Computed values

r2SCAN-D4/SMD//B3LYP-D4 gives the Si–N bond-breaking reaction of the SiCN model cluster Si(CH$_{3}$)(OH)$_{2}$-NHSiH$_{3}$ with HF and HCl in water (1 M pre-complexed etchant, +3 explicit H2O, associative route) (remark: this method missed its lab check; ωB97M-V's Si-N barriers are far below those from measured etch rates) a Δ‡G at 25 °C (greatest increase from the reactants or any preceding local minimum) of 24.2 kJ mol⁻¹ and a lg(k/s⁻¹) per bond from Eyring theory at 25 °C and c(preassociated etchant) = 1 mol/L of 8.6.

DD-RSH-CAM predicts that an erbium substitutional on bismuth in BiSbTe$_{3}$ (No. 10) (alloy with an ordered atomic arrangement) (remark: this method missed its lab check) has a sole stable charge state of 0.00 e.

DFT-PBEsol gives polar orthorhombic (Pca21) ZrO2 with Sn on 6.25% of the cation sites ((111) film at -2% biaxial strain, one quasi-random Zr30Sn2O64 cell, uniform polarization reversal with oxygen crossing the cation planes, through Pbcm) (remark: not checked against measurements) an energy barrier for polarization reversal of 117.3 meV per formula unit, a ΔE between final and initial polarization states, E$_{final}$ − E$_{initial}$, with dopants kept on their original sites of -3.9 meV per formula unit and a ½ΔP on switching, c-axis component of 65.8 μC cm⁻².

HSE06 at r2SCAN's lattice predicts that a sulfur substitutional on oxygen in baddeleyite-type hafnia (C1-symmetric defect at the 3-fold O site, q = -1) has a ⟨d(S–Hf)⟩ over 2 Hf neighbors of the defect S of 2.374 Å.

r2SCAN on r2SCAN+rVV10 geometries predicts that a C atom (bonded to 2 H, C and S) of intact adsorbed BuSH on clean, distorted cubic TaN(100) surface (adsorption density 0.65 nm⁻²) (remark: the thin slab distorts; the surface is metastable, as it has a lower form) has a net Bader charge of the carbon atom in the ground state of -0.06 e, a q$_{Bader}$(C) with the core hole (hole charge included) of -1.05 e and a Bader electrons gained by the adsorbate upon core-hole creation (overestimates the charge transfer) of 0.76.

optB88-vdW//rev-vdW-DF2 gives SiH$_{3}$SiH$_{2}$ on iPr-dad-precovered Ni/Si-terminated NiSi(111) (0.6 iPr-dad/nm²) (1.54 nm² cell, iPr-dad: 1,4-diisopropyl-1,4-diazabutadiene) (remark: the same calculation in rev-vdW-DF2 missed its lab check on clean surfaces; the clean surface's cell may differ in width) a weakening of adsorption relative to the clean surface (positive if weaker) of -0.08 eV.

DFT-r2SCAN predicts that an In atom (bonded to 5 O; 3.30 Å from the defect) at an O vacancy (charge 0; the missing O was bonded to 1 In, 1 Ga and 1 Zn; nearest metals Ga at 1.6 Å, In at 1.6 Å, Zn at 2.0 Å, In at 3.3 Å and Zn at 3.4 Å) in amorphous InGaZnO_x (In/Ga/Zn molar ratio 2/1/2) (remark: not checked against measurements; a learned potential made the glass; with the core hole its sign may differ) has a ΔE$_{B}$(In 1s, initial state) with respect to the pristine-film In average of -0.13 eV and an In 1s binding energy shift in the initial-state approximation, relative to the same atom without the defect of 0.07 eV.

DFT-r2SCAN gives Zn$_{\mathrm{i}}$ migration in vanadium aluminum carbide (No. 194) (remark: not checked against measurements) a barrier to migration parallel to the (001) plane of 0.48 eV, an upper bound on the migration barrier for three-dimensional diffusion of 6.91 eV and a dissolution energy of Zn at the rate-limiting saddle point (reference: bulk zinc) of 3.29 eV.

DFT-r2SCAN gives an O vacancy with added N near the interface of amorphous HfO2 on amorphous SiO2 (1.2 Å into the amorphous HfO2 from interface 1) (remark: one site in one model; includes a wider rearrangement of the stack; the same calculation in HSE06 missed its lab check) a thermodynamic transition level ε(+2/-1) relative to the valence band maximum of amorphous HfO$_{2}$ of 1.35 eV.

RPBE//rev-vdW-DF2 predicts that the reaction Sc(Me-amd)3(g) + 1/2 Si2H6(g) → ScSi(s) + 3 C2H4(g) + 6 HCN(g) + 6 H2(g) (Me-amd: N,N'-dimethylacetamidinate) (remark: this method missed its lab check, putting depositions too far uphill) has a ZPE-uncorrected reaction energy (electronic energies only) of 11.88 eV, a reaction Gibbs energy at 200 °C with all gaseous species at partial pressures of 1 bar of 1.10 eV, a reaction Gibbs energy at 300 °C with all gaseous species at partial pressures of 1 bar of -0.79 eV and a reaction Gibbs energy at 400 °C with all gaseous species at partial pressures of 1 bar of -2.68 eV.

DFT-HSE06 predicts that the carbon–silicon complex (C$_{\mathrm{O}}$–Si$_{\mathrm{Hf}}$) in HZO (No. 7) (polar orthorhombic phase, Hf and Zr in alternate (001) planes, charge +1, spin 1/2, on the O site with 2 Hf and 1 Zr at a mean 2.11 Å, about C1 symmetry, nucleus: Zr with 7 O at 2.02 to 2.87 Å and 1 C at 2.45 Å, 2.45 Å from the atom with the most spin) (remark: the isotropic part is numerically unsure by about 3 MHz; the isotropic part lacks core polarization) has a ⁹¹Zr Fermi contact term A$_{iso}$ of 15.0 MHz.

DFT-HSE06 gives C_Si near the nitrided SiO$_{2}$/4H-SiC(11-20) interface (depth 2.3 Å on the 4H-SiC side of interface 1, 3C+1N coordination) (remark: one site in one model; one charge is only metastable; this method missed its lab check; includes rebonding) a vertical transition level for charge -1 to 0 above the VBM of 4H-SiC of 1.92 eV, a reorganisation energy released in charge state 0 after vertical charge transition from -1 of 1.53 eV and a ΔQ (0/-1) of 5.0 amu^½ Å.